| Formula | Symmetry | Method | Formation energy [eV/atom] |
|---|---|---|---|
| AuAg3In | No. 160 | r²SCAN | 0.01 |